DFT results

monoclinic zirconium(IV) oxide (ZrO$_2$) in No. 12, keeping the SnO$_2$ lattice / DFT-PBEsol / static relative permittivity 15.4 [experiment: unstrained ZrO2 (phase not stated): static permittivity = 25]